Simulation summary

formula, space group, functional, volume [Å³/atom]
SrCaTi2N4, P4mm, r2SCAN+D3(BJ)-ATM, 13.8